gaseous InMe2(dmp)⁺ (doublet, cation of: (3-dimethylaminopropyl)dimethylindium (DADI)) was studied in ωB97X-D3(BJ), where its Hirshfeld charge on In equals 0.62 e, its Hirshfeld group charge of each methyl ligand equals -0.09 e, its Hirshfeld charge on the 3-dimethylaminopropyl ligand equals 0.57 e, its In Hirshfeld spin population equals 0.12, its Hirshfeld spin population ρ<sub>spin</sub> of each coordinated methyl group equals 0.04 and its Hirshfeld spin population on the 3-dimethylaminopropyl ligand equals 0.82.
Within ωB97X-D3(BJ), gaseous InCl(NMe2)⁺ (singlet, in loosely held pieces, cation of: chloro(dimethylamido)indium) is found to have a Hirshfeld charge on In of 0.54 e and a Hirshfeld charge on Cl of -0.35 e.
gaseous InBr3(C2H4)⁻ (doublet, anion of: tribromo(ethylene)indium) was studied in ωB97X-D3(BJ), where its Hirshfeld charge on In equals 0.40 e, its net charge on each Br atom from Hirshfeld population analysis equals -0.37 e, its Hirshfeld charge of the ethene ligand equals -0.29 e, its In Hirshfeld spin population equals 0.10, its unpaired spin population on each bromine from Hirshfeld analysis equals 0.01 and its Hirshfeld spin population on the ethylene ligand equals 0.83.
Within ωB97X-D3(BJ), gaseous InMe(nPr) (name: methyl(propyl)indium) is found to have a Hirshfeld charge on In of 0.34 e, a net Hirshfeld charge on the Me ligand of -0.20 e, a Hirshfeld charge on the propyl ligand of -0.15 e, an In Hirshfeld spin population of 0.70, a sum of Hirshfeld atomic spin populations over the methyl ligand of 0.13 and a Hirshfeld spin population on the propyl ligand of 0.16.